DFT results

Calculations on the saddle point for the gas-phase MoF₆ + TiCl₄ → MoClF₅ + TiCl₃F ligand-exchange reaction (step 1 of 2 on the singlet surface) with ωB97X-V yield a Mo–F separation for the bond that undergoes scission in the reaction of 1.95 Å, a bond order (Mayer) of the Mo–F bond broken on going from reactants to products of 0.59, a Ti–Cl separation for the bond that undergoes scission in the reaction of 2.29 Å, a bond order (Mayer) of the Ti–Cl bond broken on going from reactants to products of 0.82, a Mo–Cl distance (bond formed in the reaction) of 2.85 Å and a MBO(Mo–Cl) for the bond formed during the reaction of 0.47.